Computed values

fluorinated m-HfO2(001) with 7.6 bridging F/nm², Br atom (bonded to Hf of the surface) of reacted HBr (split into Br (on Hf) and H (on O)), adsorbate coverage of 0.95 per nm²
functional: r2SCAN ΔSCF on r2SCAN+rVV10 geometries
remark: not checked against measurements; one of several forms of this termination; the surface is metastable, as it has a lower form; other products may be lower
Br 3d5/2 BE shift (reference: Br attached to H in HBr vapor): -3.46 eV
Br 3d5/2 BE shift, initial-state part (reference: Br bonded to H in gas-phase HBr): -1.24 eV
Br 3d5/2 BE shift due to final-state effects, referenced to Br bound to H in HBr vapor: -2.22 eV